1. O3W (space group P-42_1m, tetragonal), (100) plane strained biaxially by -1.5%: r2SCAN meta-GGA (remark: without LO-TO splitting) highest-frequency Γ mode without LO–TO splitting 1048 cm⁻¹
2. Bi2Na2O2SSe (space group P4mm, tetragonal): r2SCAN meta-GGA (remark: without LO-TO splitting) highest-frequency Γ mode without LO–TO splitting 449 cm⁻¹
3. Ge2Nb2Y (space group I4/mmm, tetragonal), cell parameters taken from YV2Ge2: PET-OMat-S (machine-learned potential) (remark: without LO-TO splitting) highest-frequency Γ mode without LO–TO splitting 344 cm⁻¹
4. MgTiCuIn (space group P4mm): DFT (PBEsol) (remark: without LO-TO splitting) highest-frequency Γ mode without LO–TO splitting 241 cm⁻¹
5. LuN4Zr3 (space group Pm-3m, cubic): DFT (PBEsol) (remark: without LO-TO splitting) highest-frequency Γ mode without LO–TO splitting 518 cm⁻¹
6. PRuSc2 (space group Amm2, orthorhombic): PET-OMAD-S (machine-learned potential) (remark: doubtful: it relaxed to a cell whose proportions differ from the given one's by over 8%; without LO-TO splitting) highest-frequency Γ mode without LO–TO splitting 309 cm⁻¹
7. O6Se2Sn (space group P2_1/c, monoclinic), (100) plane strained biaxially by -1.2%: r2SCAN meta-GGA (remark: without LO-TO splitting) highest-frequency Γ mode without LO–TO splitting 893 cm⁻¹
8. Ga2Se2Te (space group R3m, rhombohedral), cell parameters taken from Sb2Se2Te: r2SCAN+rVV10 (remark: without LO-TO splitting) highest-frequency Γ mode without LO–TO splitting 192 cm⁻¹